Computed values

We ran DFT (r2SCAN) on the (120) surface plane of YBO₂Te (Cmc2₁, #36) (top layer Te (out of YTe), then O, B, Y (out of YTe) and O) and found that its computed surface electronic gap is 1.66 eV.